Calculated properties

formula & symmetry & theory & E$_{form}$ [eV/atom] \\
\hline
Co9 Mn1 V1 W1 & #160 & r2SCAN & 0.1 \\
rhombohedral Ba$_{2}$NiTcO$_{6}$ & R-3m & r²SCAN+U & -2.3 \\
monoclinic LiSrBr$_{3}$ & C2/c & r²SCAN+rVV10 & -2.1 \\
triclinic Li$_{4}$Fe$_{3}$Sb(PO$_{4}$)$_{4}$ & P1 & r²SCAN+U & -2.3 \\
monoclinic Cu$_{3}$Al$_{14}$S$_{24}$ & Cm & r2SCAN & -1.1 \\
orthorhombic La$_{2}$Ni$_{2}$Ge & Immm & r2SCAN & -0.5 \\
monoclinic CaReO$_{4}$Cl & C2/m & r2SCAN & -2.3 \\
Tl2CeI6 & R-3 & r²SCAN+rVV10 & -1.0 \\
monoclinic LiFe(SO$_{4}$)(OH) & P2$_{1}$/c & r²SCAN+U & -1.7 \\
monoclinic Be$_{2}$MnI$_{8}$ & C2/m & r²SCAN+U+rVV10 & -0.5 \\
monoclinic BiOs$_{2}$O$_{6}$ & C2/c & r2SCAN & -1.2 \\
tetragonal InPO$_{4}$ & I-4 & r2SCAN & -2.1 \\